DFT results

compound, symmetry, case, theory, result, measured
LiRuO3, Pnma, -, GGA-PBEsol, volume 9 Å³ per atom, -
monoclinic In2Ge2O7, -, -, HISS, calculated widest gap near the Fermi level 5.123 eV; calculated gap between filled and empty levels 5.123 eV, band gap = 4.43 eV
AgCu2PS4, Pmn21, "Pb substituting for Ag, 1 in 4", PET-OMAD-S (machine-learned potential), substitution energy 0.3 eV, -
Ta2Cr2O11, R-3m, "ultrathin sheet, 2L", N12-SX, calculated smallest direct gap 3.249 eV, -